DFT results

Crystal & Symmetry & System & Theory & Work function [eV] \\
\hline
ordered ScIn$_{0.5}$Al$_{0.5}$ & #225 & (211) face & r²SCAN & 3.55 \\